Computed values

[r²SCAN] LaNdRhIrO6 [Cm]: ΔH_f = -2.25 eV per atom
[r2SCAN's bands fitted to HSE06's (with spin-orbit coupling)] ordered PbAs₀.₂₅P₀.₇₅ [No. 147], temperature: 600, bands: hse06, carriers: holes, doping: 19: energy gap E_g of the band structure used, at the HSE06+SOC level = 0.84 eV
[GGA-PBEsol] Ca₂InIr₂ [No. 71]: magnetization M = 0.00 μB per atom
[r²SCAN] TiNb4MoSn2 [P-4m2]: shear modulus = 34 GPa, Young's modulus E = 95 GPa
[r²SCAN] InSb: magnetization M = 0.00 μB per atom
[r²SCAN] magnesiochromite (Cr₂MgO₄): fully quasi-harmonic mean linear thermal expansivity at T = 300 K computed with r2SCAN = 4.7 ppm/K, fraction of the positive contribution to thermal expansion canceled by modes with negative Grüneisen parameters at 300 K (r2SCAN) = 4 %, ratio of lattice thermal conductivity to coefficient of linear thermal expansion at 300 K (r2SCAN) = 11.83 MW/m [expt.: linear thermal expansion coefficient = 7.16 10⁻⁶/K (298 to 773 K)]
[HSE06, on the structure from r2SCAN+rVV10, of the electrons alone, at long wavelengths] Tl2SeO3 [P-3]: HSE06 birefringence = 0.036, index of refraction calculated with HSE06 = 2.081
[r²SCAN] wurtzite BrLi: ΔH_f = -1.74 eV per atom [expt.: BrLi (Fm-3m): formation enthalpy = -350.2 kJ/mol (298 K)]
[r²SCAN] AlCsO₂ [No. 15]: ΔH_f = -2.64 eV per atom
[r2SCAN+rVV10] (100)-oriented OSeTi surface [No. 87]: surface formation energy = 0.48 J/m2
[HSE06, on the structure from r2SCANh, of the electrons alone, at long wavelengths] B₂GaLuO₆ [No. 148]: index of refraction calculated with HSE06 = 1.799, HSE06 birefringence = 0.081
[r²SCAN] Pd3CuH4 [Pbam]: magnetization M = 0.00 μB per atom
[r²SCAN] CaSnSr [No. 216]: ΔH_f = -0.73 eV per atom
[r2SCAN+U] K₂O₉Ti₄ [No. 11]: Γ_4ph/Γ_total of heat-carrying phonons at 300 K (r2SCAN+U, BTE) = 6.0 %
[r²SCAN] (103)-oriented Ir₂O₆Ru surface [No. 136]: electron work function = 5.32 eV
[r2SCANh] HfMg₆O₁₀V₂ [No. 11]: ΔH_f = -2.97 eV per atom
[r2SCAN with spin-orbit coupling, by independent particles and with the shift to HSE06's gap] LaBiTc2O10 [P1], gap: HSE06, wavelength: 589, thickness: 500: polarization-dependent absorption edge shift including spin-orbit effects = 0.03 eV, absorption coefficient at 589 nm with SOC = 0 per μm, upper limit of solar power conversion efficiency (PCE) for a 500 nm film with SOC included = 2.6 %, independent-particle electronic dielectric constant ε_∞ with SOC = 4.90, Abbe number including spin–orbit coupling = 13.5
[Boltzmann transport in two models of scattering (r2SCAN's bands fitted to HSE06's, with spin-orbit coupling)] Ag₂AuGe₂P₆Si₃ [No. 121], temperature: 900, bands: hse06, doping: 19: two-signed Seebeck coefficient at 900 K = -109 μV/K
[r2SCAN+rVV10] (011̄5)-oriented As₂I₂Mg surface [No. 166]: surface formation energy = 0.30 J/m2
[r2SCAN+U] CaCuPt2O6 [C2/m]: ΔH_f = -1.32 eV per atom
[r²SCAN] BLi₆O₈P₃ [No. 6]: calculated Kane energy E_P of the lowest direct interband transition = 3.52 eV
[r²SCAN] AsHf₂InPt₂ [No. 122]: D_calc = 12.73 g/cm3, formation energy ΔE_cp relative to the most competing phases = 28 meV per atom, E_coh = 5.90 eV per atom
[r²SCAN] Si12C13P [I-4]: volume = 10.2 Å^3/atom
[HSE] InS [No. 12], carriers: electrons: smallest principal electron effective mass (HSE06) = 0.21 m_0, effective mass m* of electrons along the axis of largest mass from the HSE06 hybrid functional = 0.64 m_0, assured conduction-band density of states effective mass at the HSE06 level = 0.60 m_0, n-type Fermi surface complexity factor N_v*K* from HSE06 = 2.3, assured electron Fermi-surface complexity factor N_v*K* at the HSE06 level = 2.3, minimum vertical separation between the two lowest conduction bands near the CBM (HSE06) = 1.51 eV